- (21-30) 180° domain wall in wurtzite AlP, IDB* with kinks 2.5 u.c. apart, migration step = shift of the existing kinks, -3% biaxial strain ⊥ c: r2SCAN+rVV10 (remark: this method missed its lab check) expansion across the wall 7 pm